Simulation summary

Compound	Space group	System	Method	Remark	Result
ordered Cs0.2Na0.8	Immm, orthorhombic	-	RPBE	doubtful	density of states at the Fermi energy 0.578 states/eV per atom
RhCo	P-6m2, hexagonal	-	PBEsol	-	density of states at the Fermi energy 1.186 states/eV per atom; average vF 3.498 10⁵ m/s; spin polarization ratio near the Fermi energy -5.62 %; largest local magnetic moment (spin contribution) 1.853 μ_B
Sn5Ga3	R-3m, rhombohedral	-	LDA	-	density of states at the Fermi energy 0.424 states/eV per atom
CuPt-ordered InGaSb2	R3m	-	PBEsol	-	density of states at the Fermi energy 0.013 states/eV per atom
CuZnO2	P3m1, trigonal	-	PBE	-	density of states at the Fermi energy 0.703 states/eV per atom; spin polarization ratio near the Fermi energy -39.12 %; largest local magnetic moment (spin contribution) 0.431 μ_B
Cr2MoCN2	Amm2, orthorhombic	-	rev-vdW-DF2	-	density of states at the Fermi energy 0.581 states/eV per atom
GaAlNAs	Pmm2, orthorhombic	on the lattice of GaAlNP	TPSS	-	density of states at the Fermi energy 0.144 states/eV per atom
Au4PbSnP4	Amm2	at 4 GPa	r2SCAN	-	density of states at the Fermi energy 0.316 states/eV per atom
Cs2ZrF4Br2	P4/mmm, tetragonal	+1% uniaxial strain along [001]	PBE	doubtful	density of states at the Fermi energy 0.428 states/eV per atom
rutile NbO2	-	-	RPBE	-	density of states at the Fermi energy 0.526 states/eV per atom
CoNiSi4	R-3m	-	PBE	-	density of states at the Fermi energy 0.198 states/eV per atom
Cu5CoSn2	Pmm2	-	BLYP	-	density of states at the Fermi energy 0.614 states/eV per atom
Ti2S3O	Amm2, orthorhombic	+1.6% uniaxial strain along [010]	LDA	-	density of states at the Fermi energy 0.077 states/eV per atom; uniaxial tensile stress (negative in compression) 3.440 GPa
PdAg	P-6m2, hexagonal	-	revPBE	-	density of states at the Fermi energy 0.533 states/eV per atom; average vF 5.835 10⁵ m/s
VSnS2Se2	P-6m2, hexagonal	at 6 GPa	PBE	-	density of states at the Fermi energy 0.365 states/eV per atom; spin polarization ratio near the Fermi energy -61.32 %; largest local magnetic moment (spin contribution) 0.900 μ_B
WReO6	P4/mmm, tetragonal	-	PBE	-	density of states at the Fermi energy 0.173 states/eV per atom